* cubic GaCo₂Ge in Fm3̄m, +2.25% uniaxial strain parallel to [111]: SCAN calculated band gap 0.00 eV